Compound; Symmetry; Case; Method; ¹⁴N nuclear quadrupole coupling constant [MHz]; Site spin magnetisation (Voronoi-cell integration) [electrons]
wurtzite AlN; P63mc; C on N's site next to Hf on Al's site, charge +1, spin 1/2, about C3v symmetry, nucleus: N with 4 Al at 1.89 to 1.90 Å, 2.94 Å from the atom with the most spin, mean of 3 alike; r²SCAN on HSE06 geometries; 0.23; 0.059